Calculated properties

- Ti3NiZn2 (space group P4/mmm, tetragonal): r²SCAN mean atomic volume 15 Å3/atom
- Mg3As2 (space group Ia-3): r²SCAN CBM effective mass 0.33 m_0